Simulation summary

## ordered Hf0.5Zr0.5O2 (space group Pc), Ga–Ga complex (GaHf–GaHf), polar orthorhombic phase, Hf and Zr in alternate (001) planes, charge -1, spin 1/2, about C1 symmetry, nucleus: Zr with 7 O at 2.03 to 2.29 Å, 2.19 Å from the atom with the most spin
DD-PBE0 on HSE06 geometries results
remark: this charge is never the stable one; the sign means little, as η is near 1
quadrupole coupling eQVzz/h of ⁹¹Zr: 28.5 MHz

## m-zirconia, Ta–vacancy complex (TaZr–VO), charge 0, spin 1/2, on the O site with 4 Zr at a mean 2.21 Å, about C1 symmetry, nucleus: Zr with 6 O at 2.04 to 2.31 Å, 3.32 Å from the atom with the most spin
r²SCAN on HSE06 geometries results
remark: not checked against measurements
quadrupole coupling eQVzz/h of ⁹¹Zr: -27.3 MHz